Simulation summary

formula & symmetry & case & lab value & functional & remark & result \\
\hline
trigonal BiCl₆MgRb & P312 & - & - & r²SCAN & - & heat of formation -1.8 eV atom⁻¹ \\
monoclinic CaSe₄V₂ & C2/m & - & - & r²SCAN & - & heat of formation -1.3 eV atom⁻¹ \\
monoclinic GeNiSiZr₂ & C2/m & +1.2% biaxial strain in the (001) plane & - & r²SCAN & - & cell volume per atom 17 Å³/atom \\
SbSeI & P63mc & - & SbSeI (Pnma): formation enthalpy = -22.3 kcal/mol (vapour pressure measurement) & r2SCAN+D4 & - & heat of formation -0.4 eV atom⁻¹ \\
orthorhombic perovskite BaO₃Ti & - & +5.4% shear strain between [001] and [010] & - & r²SCAN & doubtful & hole effective mass m_h* harmonically averaged over directions 1.259 m_e \\
cubic O₂W & Fm-3m & - & - & RPA@r2SCAN & doubtful: it includes the strain energy of another functional's geometry & energy difference ΔE vs. the rutile-type polymorph 349.7 meV per atom \\
tetragonal O₅Pr₂S₂Zr₂ & I4/mmm & -3% biaxial strain in the (001) plane & - & PBEsol & - & magnetic moment per atom 0.4 Bohr magnetons per atom \\
rhombohedral PtS₆Se₂Zr₃ & R-3m & - & - & LAK & - & conduction-band effective mass 0.47 m_e \\
monoclinic Lu₃Ru₂Zn₄ & C2/m & - & - & PET-OMat-S (machine-learned potential) & - & arithmetic mean of the Voigt and Reuss shear moduli 31.60 GPa; VRH-averaged elastic modulus E 83.66 GPa; Poisson's ratio (Voigt–Reuss–Hill average) 0.324; aggregate compressional wave velocity V_P 3.522 km/s; transverse wave speed c_T in a polycrystalline solid 1.799 km/s; elastic-constant Debye temperature T_D 226.2 K \\
trigonal CMn₆N₂ & P-31m & at 10 GPa & - & PBEsol & - & DOS within ~0.2 eV of E_F 0.922 states/eV per atom; spin polarisation near the Fermi level 14.83 %; maximum spin magnetic moment on a single atom 1.667 μB; magnetocrystalline anisotropy energy (positive for an easy axis) 0.048 meV per atom; uniaxial magnetocrystalline anisotropy constant K_u (positive for easy axis) 0.856 MJ/m³; local orbital moment on the most magnetic species 0.009 μB \\
monoclinic Rb₄SeTe₃ & Pm & -1.5% biaxial strain in the (001) plane & - & M08-HX & - & calculated band gap E_g 3.8 eV \\
monoclinic Bi₂O₈PdPt & P2/m & on the lattice of NiPtBi2O8 & - & optPBE-vdW & doubtful: the average over energy may be far from the value at the Fermi level itself, and can even change the other way & DOS within ~0.4 eV of E_F 0.361 states/eV per atom \\